Calculated properties

Calculations on NiZnSn₂ (P-3m1) (-1.5% (11-20) biaxial strain) with GGA-PBEsol yield a N(E) within ~0.2 eV of E_F of 0.374 states/eV per atom, a mean carrier speed at the Fermi energy of 9.101 10⁵ m/s, a strain energy of 3.878 meV per atom and an average in-plane normal stress (+ tensile, − compressive) of -2.217 GPa.